DFT results

- Al3Ir (space group P63/mmc), free-standing 0.85 nm thick (11-20) film, 4 atomic layers, 300 K, current along [1-100]: RPBE on rescaled r²SCAN geometries (remark: not checked against measurements) ballistic conductance per unit width 4.42 G₀/nm, area-specific ballistic conductance G_bal/A 0.397 ×10¹⁵ S/m², ballistic G/A as a fraction of the bulk value 1.56, conductivity relative to bulk at the same constant relaxation time 1.44
- ZrSi₂ (zirconium silicide) (space group Cmcm, orthorhombic), isolated 1.91 nm thick (110) slab, [001] transport at 300 K, 32-atomic-layer slab with two Si-terminated surfaces, each cleaved 0.37 Å above the underlying Si layer: RPBE on rescaled r²SCAN geometries (remark: not checked against measurements) G_ball/W (ΔEF = -0.2 eV) 5.36 G₀/nm, G_ball/W (ΔEF = -0.1 eV) 5.86 G₀/nm, G_ball/W (ΔEF = +0.1 eV) 5.44 G₀/nm, G_ball/W (ΔEF = +0.2 eV) 5.70 G₀/nm
- intermetallic Ru₂Al₃ (space group I4/mmm, tetragonal), isolated 1.09 nm thick (110) slab, 5-layer slab at 300 K, current in the [1-10] direction: PBEsol + non-self-consistent spin-orbit coupling on rescaled r²SCAN geometries (remark: not checked against measurements) ballistic conductance per unit width 6.69 G₀/nm, area-specific ballistic conductance G_bal/A 0.477 ×10¹⁵ S/m², ballistic G/A as a fraction of the bulk value 0.934, conductivity relative to bulk at the same constant relaxation time 0.613
- W (space group Im-3m, cubic), isolated 1.12 nm thick (110) slab, slab of 5 atomic layers, ordered Cl adlayer (7 atoms/nm²) on the top surface, 300 K, transport along [1-1-1]: PBEsol on rescaled r²SCAN geometries (remark: not checked against measurements; the adsorbed atoms are so close that they probably repel and overlap) G_ball/W (ΔEF = -0.2 eV) 13.4 G₀/nm, G_ball/W (ΔEF = -0.1 eV) 13.4 G₀/nm, G_ball/W (ΔEF = +0.1 eV) 13.1 G₀/nm, G_ball/W (ΔEF = +0.2 eV) 14.9 G₀/nm
- WC (tungsten carbide) (space group P-6m2, hexagonal), isolated 1.28 nm thick (0001) slab, conduction along [1-100] at 300 K, ordered array of 6.8 fluorine adatoms per nm² on the upper face of 9 atomic layers ending in tungsten on both sides: RPBE on rescaled r²SCAN geometries (remark: not checked against measurements) G_ball/W (ΔEF = -0.2 eV) 5.72 G₀/nm, G_ball/W (ΔEF = -0.1 eV) 5.62 G₀/nm, G_ball/W (ΔEF = +0.1 eV) 6.31 G₀/nm, G_ball/W (ΔEF = +0.2 eV) 6.50 G₀/nm
- TaN (tantalum nitride) (space group Fm-3m, cubic), isolated 2.2 nm thick (100) slab, 10-layer slab at 300 K, current in the [011] direction: PBEsol on rescaled r²SCAN geometries (remark: not checked against measurements) ballistic conductance per unit width 32.7 G₀/nm, area-specific ballistic conductance G_bal/A 1.16 ×10¹⁵ S/m², ballistic G/A as a fraction of the bulk value 0.695, conductivity relative to bulk at the same constant relaxation time 0.520
- Cu (space group Fm-3m, cubic), isolated 1.14 nm thick (110) slab, slab of 9 atomic layers, ordered H adlayer (5.5 atoms/nm²) on the top surface, 300 K, transport along [001]: RPBE on rescaled r²SCAN geometries (remark: not checked against measurements) G_ball/W (ΔEF = -0.2 eV) 9.90 G₀/nm, G_ball/W (ΔEF = -0.1 eV) 10.1 G₀/nm, G_ball/W (ΔEF = +0.1 eV) 11.1 G₀/nm, G_ball/W (ΔEF = +0.2 eV) 11.0 G₀/nm
- TaC (tantalum carbide) (space group Fm-3m, cubic), isolated 1.74 nm thick (110) slab, 11-layer slab at 300 K, current in the [1-10] direction: PBEsol on rescaled r²SCAN geometries (remark: not checked against measurements) ballistic conductance per unit width 15.4 G₀/nm, area-specific ballistic conductance G_bal/A 0.688 ×10¹⁵ S/m², ballistic G/A as a fraction of the bulk value 0.636, conductivity relative to bulk at the same constant relaxation time 0.376
- Ru (space group P63/mmc), free-standing 0.68 nm thick (11-20) film, 5 atomic layers, with 5 H atoms/nm² adsorbed in an ordered layer on the top face, 300 K, current along [1-100]: RPBE on rescaled r²SCAN geometries (remark: not checked against measurements; functionals differ widely on its moments) ballistic conductance per unit width 5.71 G₀/nm, area-specific ballistic conductance G_bal/A 0.647 ×10¹⁵ S/m², ballistic G/A as a fraction of the bulk value 0.468, conductivity relative to bulk at the same constant relaxation time 0.164, majority-spin fraction of the ballistic conductance 47 %, G_bal/G_bal,clean along the same crystal direction 0.725
- RuSi (ruthenium silicide) (space group Pm-3m, cubic), isolated 1.77 nm thick (111) slab, 21 atomic layers thick, Si-terminated top and bottom, current in the [1-21] direction at 300 K: PBEsol on rescaled r²SCAN geometries (remark: not checked against measurements) G_ball/W (ΔEF = -0.2 eV) 10.8 G₀/nm
- intermetallic Os₂Al₃ (space group I4/mmm, tetragonal), isolated 1.76 nm thick (110) slab, 8-layer slab at 300 K, current in the [1-1-1] direction: r²SCAN (remark: not checked against measurements) G_ball/W (ΔEF = -0.2 eV) 8.86 G₀/nm, G_ball/W (ΔEF = -0.1 eV) 8.01 G₀/nm, G_ball/W (ΔEF = +0.1 eV) 6.66 G₀/nm, G_ball/W (ΔEF = +0.2 eV) 5.46 G₀/nm
- CoSi₂ (cobalt silicide) (space group Fm-3m, cubic), isolated 1.13 nm thick (110) slab, slab of 6 atomic layers, ordered N adlayer (5 atoms/nm²) on the top surface, 300 K, transport along [001]: PBEsol on rescaled r²SCAN geometries (remark: not checked against measurements) G_ball/W (ΔEF = -0.2 eV) 5.99 G₀/nm, G_ball/W (ΔEF = -0.1 eV) 5.46 G₀/nm, G_ball/W (ΔEF = +0.1 eV) 7.71 G₀/nm, G_ball/W (ΔEF = +0.2 eV) 7.13 G₀/nm
- Os (space group P6₃/mmc, hexagonal), isolated 0.65 nm thick (0001) slab, slab of 3 atomic layers, ordered Cl adlayer (7.7 atoms/nm²) on the top surface, 300 K, transport along [11-20]: RPBE on rescaled r²SCAN geometries (remark: not checked against measurements; the adsorbed atoms are so close that they probably repel and overlap) ballistic conductance per unit width 9.39 G₀/nm, area-specific ballistic conductance G_bal/A 1.11 ×10¹⁵ S/m², ballistic G/A as a fraction of the bulk value 0.952, conductivity relative to bulk at the same constant relaxation time 0.753, G_bal/G_bal,clean along the same crystal direction 0.757
- PdSi (palladium silicide) (space group Pnma, orthorhombic), isolated 0.69 nm thick (010) slab, 4-layer slab at 300 K, current in the [100] direction: RPBE on rescaled r²SCAN geometries (remark: not checked against measurements) G_ball/W (ΔEF = -0.2 eV) 4.39 G₀/nm, G_ball/W (ΔEF = -0.1 eV) 4.72 G₀/nm, G_ball/W (ΔEF = +0.1 eV) 4.93 G₀/nm, G_ball/W (ΔEF = +0.2 eV) 4.80 G₀/nm
- Ni (space group Fm-3m, cubic), isolated 1.73 nm thick (100) slab, 10-layer slab at 300 K, current in the [011] direction: r²SCAN on rescaled PBEsol geometries (remark: not checked against measurements; a lower magnetic state may have been missed) ballistic conductance per unit width 35.1 G₀/nm, area-specific ballistic conductance G_bal/A 1.56 ×10¹⁵ S/m², ballistic G/A as a fraction of the bulk value 0.920, conductivity relative to bulk at the same constant relaxation time 0.874, majority-spin fraction of the ballistic conductance 35 %
- intermetallic CuAl₂ (space group I4/mcm, tetragonal), isolated 1.1 nm thick (100) slab, ordered oxygen adsorption at 3.5 atoms/nm² on the upper face of a slab of 11 atomic planes, each side ending in Al initially 1.09 Å from the Al plane beneath, conduction along [001] at 300 K: RPBE on rescaled r²SCAN geometries (remark: not checked against measurements; partly reconstructed from the ideal cut) G_ball/W (ΔEF = -0.2 eV) 7.82 G₀/nm, G_ball/W (ΔEF = -0.1 eV) 7.67 G₀/nm, G_ball/W (ΔEF = +0.1 eV) 7.26 G₀/nm, G_ball/W (ΔEF = +0.2 eV) 7.80 G₀/nm
- HfN (hafnium nitride) (space group Fm-3m, cubic), isolated 0.65 nm thick (111) slab, 5 atomic layers thick, Hf-terminated top and bottom, current in the [10-1] direction at 300 K: RPBE on rescaled r²SCAN geometries (remark: not checked against measurements; very sensitive to the Fermi level) G_ball/W (ΔEF = -0.2 eV) 9.93 G₀/nm, G_ball/W (ΔEF = -0.1 eV) 8.23 G₀/nm, G_ball/W (ΔEF = +0.1 eV) 3.94 G₀/nm, G_ball/W (ΔEF = +0.2 eV) 4.05 G₀/nm
- TaSi₂ (tantalum silicide) (space group P6₂22, hexagonal), isolated 0.37 nm thick (10-10) slab, [1-210] transport at 300 K, 5-atomic-layer slab with two Si-terminated surfaces, each cleaved 0.66 Å above the underlying Si layer: PBEsol on rescaled r²SCAN geometries (remark: not checked against measurements) ballistic conductance per unit width 2.96 G₀/nm, area-specific ballistic conductance G_bal/A 0.624 ×10¹⁵ S/m², ballistic G/A as a fraction of the bulk value 1.67, conductivity relative to bulk at the same constant relaxation time 1.79
- Ag (space group Fm-3m, cubic), isolated 1.19 nm thick (111) slab, slab of 5 atomic layers, ordered Cl adlayer (6.9 atoms/nm²) on the top surface, 300 K, transport along [1-21]: r²SCAN (remark: not checked against measurements; the adsorbed atoms are so close that they probably repel and overlap) ballistic conductance per unit width 11.3 G₀/nm, area-specific ballistic conductance G_bal/A 0.737 ×10¹⁵ S/m², ballistic G/A as a fraction of the bulk value 0.849, conductivity relative to bulk at the same constant relaxation time 0.616, G_bal/G_bal,clean along the same crystal direction 0.840
- intermetallic OsAl (space group Pm-3m, cubic), isolated 1.48 nm thick (110) slab, 7-layer slab at 300 K, current in the [001] direction: PBEsol + non-self-consistent spin-orbit coupling on rescaled r²SCAN geometries (remark: not checked against measurements) G_ball/W (ΔEF = -0.2 eV) 20.4 G₀/nm, G_ball/W (ΔEF = -0.1 eV) 20.6 G₀/nm, G_ball/W (ΔEF = +0.1 eV) 19.2 G₀/nm, G_ball/W (ΔEF = +0.2 eV) 16.9 G₀/nm
- NbAs (niobium arsenide) (space group I4₁md, tetragonal), isolated 2.95 nm thick (001) slab, 20 atomic layers thick, inequivalent surfaces, Nb-terminated top covered by an ordered hydrogen overlayer at 8.3 atoms nm⁻², T = 300 K, current ∥ the less conductive in-plane ⟨100⟩ axis: RPBE on rescaled r²SCAN geometries (remark: not checked against measurements; functionals differ widely on its moments) G_ball/W (ΔEF = -0.2 eV) 11.0 G₀/nm, G_ball/W (ΔEF = -0.1 eV) 9.56 G₀/nm, G_ball/W (ΔEF = +0.1 eV) 4.57 G₀/nm, G_ball/W (ΔEF = +0.2 eV) 4.47 G₀/nm
- TiSi₂ (titanium silicide) (space group Fddd, orthorhombic), isolated 0.62 nm thick (010) slab, 9-atomic-layer slab, a shortest and c longest, Si termination on both sides, each cut 0.72 Å above the next Ti plane, ordered N overlayer adsorbed on the top side at a coverage of 4.9 atoms nm⁻², T = 300 K, I ∥ [100]: r²SCAN (remark: not checked against measurements; partly reconstructed from the ideal cut) G_ball/W (ΔEF = -0.2 eV) 2.41 G₀/nm, G_ball/W (ΔEF = -0.1 eV) 2.03 G₀/nm, G_ball/W (ΔEF = +0.1 eV) 2.60 G₀/nm, G_ball/W (ΔEF = +0.2 eV) 2.81 G₀/nm
- intermetallic Cu₂Al₃ (space group P-3m1, trigonal), isolated 0.82 nm thick (11-20) slab, 4-layer slab at 300 K, current in the [1-100] direction: RPBE on rescaled r²SCAN geometries (remark: not checked against measurements) G_ball/W (ΔEF = -0.2 eV) 6.23 G₀/nm, G_ball/W (ΔEF = -0.1 eV) 6.10 G₀/nm, G_ball/W (ΔEF = +0.1 eV) 6.96 G₀/nm, G_ball/W (ΔEF = +0.2 eV) 7.13 G₀/nm
- Pt (space group Fm-3m, cubic), isolated 1.13 nm thick (111) slab, slab of 5 atomic layers, ordered Cl adlayer (7.5 atoms/nm²) on the top surface, 300 K, transport along [1-21]: r²SCAN on rescaled PBEsol geometries (remark: not checked against measurements; the adsorbed atoms are so close that they probably repel and overlap) ballistic conductance per unit width 21.6 G₀/nm, area-specific ballistic conductance G_bal/A 1.47 ×10¹⁵ S/m², ballistic G/A as a fraction of the bulk value 0.715, conductivity relative to bulk at the same constant relaxation time 0.476, G_bal/G_bal,clean along the same crystal direction 0.833